Computed values

1L-Sb2Te3/PtTe2 interface; r2SCAN+rVV10 with HSE06 band edges (remark: this method failed a lab check: a barrier's change between two contacts, against spectra); Schottky barrier to the conduction band: -0.0707 eV; Schottky barrier to the valence band: 0.805 eV
Im-3m Na(110) on Cmcm NbB(001), fit 4; r2SCAN+rVV10; work of separation (WoS): 1.15 J/m2; minimum interfacial distance: 2.79 Å; contact potential difference (CPD): -0.470 eV
SrWO4(101)/InSe(0001) [P63/mmc] interface; r2SCAN+rVV10 with HSE06 band edges; ΔEv (film relative to the substrate): -1.18 eV; ΔEc (film relative to the substrate): 3.65 eV
TiSi(210) on Ta2Si(101); r2SCAN+rVV10; work of separation (WoS): 3.59 J/m2; minimum interfacial distance: 2.39 Å; contact potential difference (CPD): 0.413 eV
1L-SnSe/Al(111) interface; r2SCAN+rVV10 with HSE06 band edges (remark: this method failed a lab check: a barrier's change between two contacts, against spectra); Schottky barrier to the conduction band: 0.618 eV; Schottky barrier to the valence band: 0.927 eV
InP(100) on RuS2(100); r2SCAN+rVV10; work of separation (WoS): 1.38 J/m2; minimum interfacial distance: 2.58 Å; dipole-induced potential shift at the interface: -0.499 eV
Sr2Si(010)/SiC2N4(111) interface; r2SCAN+rVV10 with HSE06 band edges; ΔEv (film relative to the substrate): 3.37 eV; ΔEc (film relative to the substrate): -1.41 eV
Pm-3m NdHg(100) on Cmc21 SrBi2Ta2O9(100); r2SCAN+rVV10; minimum interfacial distance: 2.22 Å; dipole-induced potential shift at the interface: -2.46 eV
TiN(100) on Rb2P3(011), fit 2; r2SCAN+rVV10; minimum interfacial distance: 2.64 Å; dipole-induced potential shift at the interface: 0.919 eV
Ta2Si(101) on V3B2(110), fit 3; r2SCAN+rVV10; work of separation (WoS): 5.00 J/m2; minimum interfacial distance: 2.02 Å; contact potential difference (CPD): -1.29 eV
tetragonal MoO2(100)/SrTiO3(100) contact; r2SCAN+rVV10 with HSE06 band edges (remark: this method failed a lab check: a barrier's change between two metals on one substrate); Schottky barrier to the conduction band: 1.20 eV; Schottky barrier to the valence band: 2.13 eV
Te(10-10) on BaAu2P4(011); r2SCAN+rVV10; work of separation (WoS): 0.712 J/m2; minimum interfacial distance: 2.45 Å; dipole-induced potential shift at the interface: -0.383 eV
Zn(OH)2 (P212121); DD-RSH-CAM with spin-orbit coupling; theoretical band gap Eg: 7.88 eV
Mg(0001) on PdTe(10-10); r2SCAN+rVV10; work of separation (WoS): 1.40 J/m2; minimum interfacial distance: 2.55 Å; contact potential difference (CPD): -1.09 eV
HfK2O3 (P63/mcm); HSE06; theoretical Eg^dir: 5.79 eV
CaHBr(001)/InP(100) interface; r2SCAN+rVV10 with HSE06 band edges; ΔEv (film relative to the substrate): -2.49 eV; ΔEc (film relative to the substrate): 1.28 eV
P-3m1 Cs2PtC2(10-10) on Fm-3m BaF2(111); r2SCAN+rVV10; work of separation (WoS): 0.186 J/m2; minimum interfacial distance: 2.96 Å; dipole-induced potential shift at the interface: -0.424 eV
Ni3Sn4(001) on AlSb(100); r2SCAN+rVV10; minimum interfacial distance: 2.31 Å; dipole-induced potential shift at the interface: -0.233 eV
Li(110) on PdSi(011); r2SCAN+rVV10; work of separation (WoS): 2.25 J/m2; minimum interfacial distance: 2.41 Å; contact potential difference (CPD): -1.54 eV
AlInN2(100) [wurtzite (11-20)] on ZnO(11-20), fit 2; r2SCAN+rVV10; work of separation (WoS): 4.00 J/m2; minimum interfacial distance: 1.84 Å; dipole-induced potential shift at the interface: 0.534 eV
Pm-3m LaPd3(110) on P-4m2 InGaP2(100) [zincblende (110)]; r2SCAN+rVV10; minimum interfacial distance: 2.32 Å; dipole-induced potential shift at the interface: -0.353 eV
I41/amd Sn(100) on I4/mmm Sr4As2O(001), fit 2; r2SCAN+rVV10 with HSE06 band edges (remark: this method failed a lab check: a barrier's change between two metals on one substrate); Schottky barrier to the conduction band: 0.443 eV; Schottky barrier to the valence band: 1.30 eV
NaF(100) on RbCaF3(100); r2SCAN+rVV10; work of separation (WoS): 0.805 J/m2; minimum interfacial distance: 2.31 Å; dipole-induced potential shift at the interface: 0.512 eV
Fm-3m Rb2Te(110) on F-43m BAs(110); r2SCAN+rVV10 with HSE06 band edges; ΔEv (film relative to the substrate): -1.06 eV; ΔEc (film relative to the substrate): -0.296 eV